Computed values

According to r²SCAN50, Be1 Cd1 Hg1 S3 [Imm2] has a calculated min. direct gap of 4.424 eV.
According to HSE06 hybrid DFT, Cs1 I4 In2 Tl1 [P2/m] (+1% uniaxial strain along [010], other dimensions held) has a calculated min. direct gap of 2.784 eV.
According to CAM-B3LYP, Al2 As3 In2 P1 [P3m1] has a calculated min. direct gap of 3.930 eV.
According to DSH, Rb2Li2ThO4 [C2/m] (+0.75% biaxial strain in the (010) plane) has a calculated min. direct gap of 6.901 eV.